Computed values

formula	method	remark	segregation energy from the same defect in bulk NiAl (negative if bound) [eV]
diffusion of the interstitial O along the Σ9 (221)[1-10] symmetric tilt grain boundary in CsCl-type NiAl	DFT (PBEsol)	not checked against measurements	-1.84